crystal  system  method  remark  isotropic hyperfine constant A_iso of ¹¹⁵In [MHz]  ¹¹⁵In hyperfine coupling tensor principal component (smallest in magnitude) [MHz]  middle eigenvalue of the In-115 hyperfine matrix (ordered by magnitude) [MHz]  A_max(¹¹⁵In) (hyperfine principal value of largest magnitude) [MHz]
a-InGaZnO4 at a low density of 5.24 g/cm³  In atom (neighbours O at 2.11, 2.13, 2.14, 2.17, 2.24 and 2.26 Å; nearest metal In at 2.98 Å; 3.39 Å from the defect) at interstitial H (charge 0; as H on metal; nearest metals Zn at 1.7 Å, Zn at 2.3 Å, Zn at 2.9 Å, Ga at 3.1 Å and In at 3.4 Å)  HSE06 on r²SCAN geometries  a learned potential made the glass; this method's Ga and In couplings were 30 to 70% too small in two measured radicals; the isotropic part lacks core polarization; this form is never the stable one in HSE06  -22.6  -22.1  -22.7  -22.9